{"compound": "Ag₃SbO₄", "space_group": "P4̄3n", "system": "+2% uniaxial deformation along [110], cell otherwise fixed", "method": "HSE06 hybrid DFT", "remark": "doubtful", "calculated smallest valence-to-conduction band gap at the same k-point [eV]": 0.892}
{"compound": "HfSiO₄", "space_group": "P4̄2₁m", "method": "GW (G₀W₀@HSE06)", "calculated smallest valence-to-conduction band gap at the same k-point [eV]": 5.478}
{"compound": "Cu2ZnGeS3Te", "space_group": "Cm", "system": "+3% shear strain between [001] and [010]", "method": "SCAN", "calculated smallest valence-to-conduction band gap at the same k-point [eV]": 0.388}
{"compound": "YBaF₅", "space_group": "P4/mmm", "system": "(001) plane strained biaxially by -2.25%", "method": "DFT-LDA", "calculated smallest valence-to-conduction band gap at the same k-point [eV]": 6.461}
{"compound": "SnZrHfS₆", "space_group": "Cm", "system": "(001) plane strained biaxially by +2%", "method": "CAM-B3LYP", "calculated smallest valence-to-conduction band gap at the same k-point [eV]": 4.763}
{"compound": "Al₃NP₂", "space_group": "P3m1", "system": "at p = 20 GPa", "method": "SCAN", "calculated smallest valence-to-conduction band gap at the same k-point [eV]": 0.582}
{"compound": "GaPOS3", "space_group": "P1", "system": "-2.4% uniaxial strain along [001]", "method": "DD-r2SCANH", "calculated smallest valence-to-conduction band gap at the same k-point [eV]": 5.024}
{"compound": "AgScPbO4", "space_group": "I-4", "system": "on the lattice of AgScGeO4", "method": "HSE06 hybrid DFT", "calculated smallest valence-to-conduction band gap at the same k-point [eV]": 2.113}
{"compound": "Pt₃HfS₈", "space_group": "P3̄m1", "system": "(0001) plane strained biaxially by +3%", "method": "DFT-LDA", "calculated smallest valence-to-conduction band gap at the same k-point [eV]": 0.841}
{"compound": "TaRuVO₆", "space_group": "P4₂nm", "method": "LC-ωPBE", "remark": "doubtful", "calculated smallest valence-to-conduction band gap at the same k-point [eV]": 6.601, "maximum site-projected spin moment [μ_B]": 0.935}
{"compound": "HfSn₂SiO₆", "space_group": "R3", "system": "(0001) plane strained biaxially by -3%", "method": "GW (G₀W₀@HSE06)", "calculated smallest valence-to-conduction band gap at the same k-point [eV]": 5.021}
{"compound": "cubic BAs", "space_group": "F-43m", "method": "DSH", "calculated smallest valence-to-conduction band gap at the same k-point [eV]": 4.176, "measured": "smallest direct gap = 4.12 eV (298 K, ellipsometry)"}
{"compound": "Zn₂MgAs₂", "space_group": "P3̄m1", "method": "HSE06 hybrid DFT", "calculated smallest valence-to-conduction band gap at the same k-point [eV]": 1.495, "harmonic average of the effective mass of holes over crystal directions [m_e]": 0.200, "Voigt–Reuss–Hill shear modulus [GPa]": 34.62, "modulus of elasticity (Hill average) [GPa]": 88.64, "elastic stiffness c11 [GPa]": 132.8, "elastic stiffness c12 [GPa]": 48.33}
{"compound": "ordered Ca₂NCl₀.₅I₀.₅", "space_group": "P6̄m2", "system": "-2% [112̄0] uniaxial strain", "method": "GW (G₀W₀@r2SCAN)", "calculated smallest valence-to-conduction band gap at the same k-point [eV]": 3.831}
{"compound": "In₃Ru", "space_group": "P4₂/mnm", "method": "HSE03", "calculated smallest valence-to-conduction band gap at the same k-point [eV]": 0.946}
{"compound": "Bi₂Pb₂STe₄", "space_group": "R3m", "method": "PBE0", "calculated smallest valence-to-conduction band gap at the same k-point [eV]": 1.065}
{"compound": "In₂LaCsI₆", "space_group": "R3", "method": "DFT (PBEsol)", "calculated smallest valence-to-conduction band gap at the same k-point [eV]": 1.988}
{"compound": "Sr₂AsBr", "space_group": "R3̄m", "system": "(0001) plane strained biaxially by +3.6%", "method": "PBE0", "calculated smallest valence-to-conduction band gap at the same k-point [eV]": 2.708}
{"compound": "Na4CsI5", "space_group": "Immm", "method": "B3PW91", "calculated smallest valence-to-conduction band gap at the same k-point [eV]": 4.771}
{"compound": "FrScTe2", "space_group": "P63/mmc", "method": "HSE06 hybrid DFT", "calculated smallest valence-to-conduction band gap at the same k-point [eV]": 1.958}
{"compound": "CsRhSe2", "space_group": "R3m", "method": "GW (G₀W₀@r2SCAN)", "calculated smallest valence-to-conduction band gap at the same k-point [eV]": 1.749}
{"compound": "ordered Rb₀.₅K₀.₅SbS₂", "space_group": "C2", "system": "(001) plane strained biaxially by +1.6%", "method": "HSE06 hybrid DFT", "calculated smallest valence-to-conduction band gap at the same k-point [eV]": 2.566, "total energy per atom referenced to zero strain [meV per atom]": 1.275, "average in-plane stress (σxx + σyy)/2 (tensile > 0) [GPa]": 0.381}
{"compound": "AlSiS3", "space_group": "P-31m", "system": "on the lattice of InSiS3", "method": "r2SCAN+D3(BJ)", "calculated smallest valence-to-conduction band gap at the same k-point [eV]": 2.539}
{"compound": "RbCsTeF₆", "space_group": "P3", "method": "DD-RSH-CAM", "calculated smallest valence-to-conduction band gap at the same k-point [eV]": 9.014}